1. trigonal EuN4Nb2Ti (#164): DFT-r2SCAN maximum on-site magnetic moment 6.50 μB, saturation magnetisation μ_0M_s 0.90 T, absolute DOS spin polarization at E_F 91 %, energy of the lowest non-ferromagnetic order relative to the ferromagnetic state 13 meV per magnetic atom